Simulation summary

Within DD-RSH-CAM, Sr on Si's site in Si2ON2 in Cmc21 (remark: a charge may not be stable; a further charge may be stable) is found to have a highest stable charge of 4 e. Within rev-vdW-DF2, Si3H8* → SiH3SiH2* + SiH3* over CoSi(100) terminated by Co and Si, Cl precoverage 8.5 nm⁻² (1.17 nm² surface supercell) (remark: this method missed its lab check on clean surfaces' barriers; the surface itself rearranges; no saddle, and the path may rise further) is found to have an energy of the proposed path's top relative to the gas-phase reactant of 2.31 eV. Within PBEsol ΔSCF on r²SCAN+rVV10 geometries, a surface C atom (bonded to H and 3 Si; level with the adsorbate-free surface's top heavy atom) beside reacted H2O (split into OH (on Si) and H (on C)) on clean 4H-SiC(11-20) surface (adsorbed at an areal density of 0.93/nm²) (remark: other products may be lower) is found to have a core-level C 1s binding energy (from the vacuum level of the adsorbate-free surface, calibrated to one measured line) of 288.94 eV and a core-level C 1s binding-energy shift (relative to the substrate's own line) of 0.84 eV. the reaction SiH(CH3)3* → SiH(CH3)2* + CH3* on Ir(111) precovered with 3.1 acac per nm² (1.61 nm² cell, acac: acetylacetonate) was studied in harmonic transition-state theory on rev-vdW-DF2 (remark: this method missed its lab check on clean surfaces' barriers; the layer has a lower arrangement that the search missed; the layer rearranges into a lower form than its reference; the search may have missed a lower arrangement of the layer; the barrier may be too low, as DFT didn't follow the whole path; may be too fast, as any rise to the separated fragments isn't counted), where its log10 of the forward rate constant in s⁻¹ (200 °C) equals -15.7, its log10 of the forward rate constant in s⁻¹ (300 °C) equals -11.0, its log10 of the forward rate constant in s⁻¹ (400 °C) equals -7.6 and its log10 of the reaction probability per collision from the gas (300 °C, if the layer doesn't block it) equals -24.3. Te diffusion in fcc Rh (bulk) was studied in r2SCAN meta-GGA (remark: this method missed its lab check), where its energy of the substitutional Te above the most stable state of Te there equals 0.00 eV and its energy of the pair of substitutional Te and a vacancy on Rh sites above the most stable state of Te there equals 1.23 eV. gaseous Ni(dmae)2⁺ (cation of: bis(2-dimethylaminoethoxo)nickel) was studied in ωB97M-V//ωB97X-D3(BJ), where its ground-state spin multiplicity equals 2. Within LAK on r²SCAN geometries, an O atom (bonded to 3 In and 1 Ga; 2.86 Å from the defect) at an O vacancy holding one H (charge +1; as H on metal; the missing O was bonded to 4 In; nearest metals In at 2.2 Å, In at 2.4 Å, In at 2.6 Å, In at 2.7 Å and Ga at 2.9 Å) in amorphous In-Ga mixed oxide with a molar In-to-Ga ratio of 3:1 (remark: such values missed their lab check; a learned potential made the glass) is found to have a quadrupole coupling C_Q of ¹⁷O of 3.26 MHz. Within DD-r²SCAN, Cr replacing Ti in antiferrodistortive O3SrTi (spin state with total moment 1 μB for defect charge +1 and 2 μB for defect charge 0) (remark: the carrier changes its orbital on the way; depends on the cell's size; may include a distortion of the host itself; from an extrapolated curve; such barriers missed their lab check, and real ones can be far lower) is found to have a classical capture barrier from the configuration-coordinate curves (hole capture at charge 0) of 0.00 eV. The reaction In(CH3)3(g) → In(CH3)2* + CH3* (dissociative adsorption) at the two atoms of one dimer (bare As and bare As) on β phase of the c(4×4) reconstruction of clean AlAs(001) (dimer at the middle position of its block, surface cell of 1.28 nm²) was studied in r²SCAN+rVV10 (remark: other bonds change too; the saddle covers only part of the step), where its zero-point correction to the activation barrier (from the adsorbed state) equals 0.02 eV and its zero-point correction to the transition-state energy (relative to the separated reactants) equals 0.03 eV. AlCl3* → AlCl2* + Cl* on Al/Sc-terminated Al3Sc(111) with 2.5 acac per nm² (2.03 nm² cell, acac: acetylacetonate) was studied in r²SCAN+rVV10//rev-vdW-DF2 (remark: the same calculation in rev-vdW-DF2 missed its lab check on clean surfaces' barriers; the layer rearranges into a higher form than its reference, and a lower one may exist; the barrier may be too high, as the path starts above the reactants' lowest state), where its activation barrier from the adsorbed reactant equals 0.80 eV. Within TASK, gallium vacancy in the vicinity of the interface between a pseudomorphic Al0.5Ga0.5N layer and GaN(0001) (d = 4.2 Å from interface 2 into GaN, (000-1) N-face of GaN abutting Al0.5Ga0.5N, NN: 4 N) (remark: one site in one model; a metastable level in HSE06; a broken-symmetry spin state; the same calculation in HSE06 missed its lab check) is found to have a transition level above valence band of GaN (+1/0) of 0.06 eV. gaseous TaMe (name: methyltantalum) was studied in binary-encounter-Bethe (BEB) theory on G0W0 levels//ωB97X-D3(BJ) (remark: not checked against measurements), where its electron-impact ionization rate coefficient (Maxwellian electrons, kT = 2 eV) equals 2.2e-15 m³/s, its electron-impact ionization rate coefficient (Maxwellian electrons, kT = 3 eV) equals 9.5e-15 m³/s, its electron-impact ionization rate coefficient (Maxwellian electrons, kT = 5 eV) equals 3.6e-14 m³/s and its electron-impact ionization rate coefficient (Maxwellian electrons, kT = 10 eV) equals 1.2e-13 m³/s. Within HSE06 on r²SCAN geometries, an O atom (bonded to 1 In and 3 Zn; 2.50 Å from the defect) at an O vacancy holding one H (charge -1; as H on metal; the missing O was bonded to 3 In; nearest metals In at 1.7 Å, In at 1.7 Å, In at 2.2 Å, Zn at 3.1 Å and Zn at 3.3 Å) in reduced-density amorphous InGaZnO4 (ρ = 4.75 g cm⁻³) (remark: such values missed their lab check; a learned potential made the glass; it may ionize in a larger cell; metals trap two of the electrons, and in HSE06 such forms are almost never as stable as charge +1) is found to have a quadrupole coupling C_Q of ¹⁷O of 2.63 MHz. a 4-atom Sn cluster on TiN(111), with a full layer of F in the places of the next N (unreacted with the surface) was studied in RPBE (remark: the same calculation in r2SCAN+rVV10 missed its lab check; an idealized termination), where its energy of the heaped or upright form less the flat-lying form equals 0.02 eV. Within rev-vdW-DF2, an individual palladium atom on otherwise adsorbate-free W2N(001) with a tetragonal β-Mo2N-type lattice (remark: the same calculation in r2SCAN+rVV10 missed its lab check on metal adatoms; the surface is metastable, as it has a lower form) is found to have an adsorption energy from the free atom (negative if bound) of -4.521 eV. Within r²SCAN on HSE06 geometries, Nb on Zr's site next to interstitial H in monoclinic ZrO2 in P21/c (charge +1, spin 1/2, about C1 symmetry, nucleus: O with 1 H at 1.93 Å, 1 Nb at 2.05 Å and 2 Zr at 2.10 to 2.16 Å, 2.05 Å from the atom with the most spin) (remark: in a test radical the isotropic part was over 25% off the all-electron value) is found to have an isotropic ¹⁷O hyperfine coupling a of -0.94 MHz and an axial ¹⁷O hyperfine coupling b (A∥ = a + 2b) of -3.34 MHz. Within HSE06 on r²SCAN geometries, an In atom (with a share of the trapped electrons; neighbours O at 2.15, 2.29, 2.29, 2.36 and 2.38 Å; nearest metal Zn at 2.79 Å; 3.97 Å from the defect) at an O vacancy holding one H (charge -1; as H on metal; the missing O was bonded to 1 In and 2 Zn; nearest metals Zn at 1.8 Å, In at 2.4 Å, Zn at 2.4 Å, In at 3.4 Å and Zn at 3.7 Å) in amorphous In-Zn mixed oxide with a molar In-to-Zn ratio of 1:1 (remark: such values missed their lab check, which had only other elements; a learned potential made the glass; it may ionize in a larger cell; metals trap two of the electrons, and in HSE06 such forms are almost never as stable as charge +1) is found to have a quadrupole coupling C_Q of ¹¹⁵In of 229 MHz and a field-gradient asymmetry η of 0.39. Zr diffusion via vacancies in MoSi2 in I4/mmm (substituting for Mo, as a complex with a vacant Mo site) was studied in r2SCAN meta-GGA (remark: not checked against measurements; an upper bound; activation energies built on it missed their lab check), where its migration barrier (within the (001) plane) equals 6.12 eV and its top of the highest hop in which the guest moves (above the lowest guest-vacancy pair) equals 3.79 eV. A surface Hf atom (bonded to 6 O; 1.6 Å below the adsorbate-free surface's top heavy atom) beside the adsorbed product of the step O-H* + (O)2Hf(NMe2)2* → (O)3Hf(NMe2)* + HNMe2 (earlier: Hf(NMe2)4 binds at O-H and loses NMe2 as HNMe2, then the grafted group loses NMe2 as HNMe2 to another O-H) on OH-terminated m-HfO2(001) (7.6 bridging OH nm⁻²) (adsorbed at an areal density of 0.95/nm²) was studied in r²SCAN ΔSCF on r²SCAN+rVV10 geometries (remark: its lab check passed, but had no case like this; the product may have lower forms; less sure for a transition metal in a compound), where its core-level Hf 4f7/2 binding-energy shift (relative to the substrate's own line) equals 0.01 eV, its initial-state part of the Hf 4f7/2 shift (relative to the substrate's own line) equals -0.19 eV and its final-state (screening) part of the Hf 4f7/2 shift (relative to the substrate's own line) equals 0.20 eV. the reaction N2O* → N2* + O* on Mo(110) precovered with 1.7 C6H6 per nm² (1.75 nm² cell) was studied in rev-vdW-DF2 (remark: this method missed its lab check on clean surfaces' barriers; an adsorbed state may be short-lived; it may split as it lands), where its activation barrier from the adsorbed reactant equals 0.03 eV. Within r²SCAN-D4//ωB97X-D3(BJ), the product-complex minimum on the gas-phase potential energy surface for the protolysis Ni(CH2CHCH2)2 + HI → Ni(CH2CHCH2)I + CH3CHCH2 (singlet spin state) (remark: not checked against measurements) is found to have an enthalpy at 298 K relative to the separated reactants of -134.2 kJ/mol. Within r²SCAN+rVV10, antipolar orthorhombic ZrO2 (Pbca) with 3.12% of the cations replaced by La and 1.56% of the anions by H (fully relaxed, single Zr31LaO63H SQS) (remark: not checked against measurements) is found to have an energy relative to the polar Pca21 phase of -10.9 meV per formula unit. An N vacancy (charge +1; 1.6 Å into the amorphous Si3N4 from the interface; nearest its centre are Si at 1.4 Å, Si at 1.5 Å and N at 2.4 Å) in a stack of Si3N4 on (001)-oriented Si was studied in PBEsol on HSE06 geometries (remark: atoms' shifts narrowly missed their lab check; one small model of the interface), where its initial-state N 1s binding-energy shift caused by the defect (one atom 2.8 Å from the defect's centre, the lower in value of 2 sorts there) equals 0.13 eV, its initial-state N 1s binding-energy shift caused by the defect (one atom 2.8 Å from the defect's centre, the higher in value of 2 sorts there) equals 0.28 eV, its initial-state N 1s binding-energy shift caused by the defect (one atom 2.9 Å from the defect's centre) equals 0.19 eV, its initial-state N 1s binding-energy shift caused by the defect (one atom 3.0 Å from the defect's centre, the lower in value of 2 sorts there) equals 0.24 eV, its initial-state N 1s binding-energy shift caused by the defect (one atom 3.0 Å from the defect's centre, the higher in value of 2 sorts there) equals 0.48 eV and its initial-state Si 2p binding-energy shift caused by the defect (one atom 3.1 Å from the defect's centre) equals 0.26 eV. B_C–H complex near the SiO2/4H-SiC(11-20) interface (Δz = 2.2 Å into 4H-SiC from interface 1) was studied in HSE06 hybrid DFT (remark: one site in one model; shallow levels aren't counted; the passivant doesn't stay bonded at the defect; includes a wider rearrangement of the stack; its depth differs with its charge), where its stable charge with the Fermi level at the VBM of 4H-SiC equals 2 e and its stable charge with the Fermi level at the CBM of 4H-SiC equals 0.00 e.